Calculated properties

Q: What does r2SCAN give for lithium-doped ZnO with a dopant concentration of 10^18 cm⁻³, grown at 1100 °C and anion share 0.8?
A: The Fermi level position at 300 K is 0.177 eV, the acceptor binding energy is 0.234 eV, the log10 of the compensating charge concentration in cm⁻³ is 13.09 and the supersaturation of the dopant is -1.14 eV.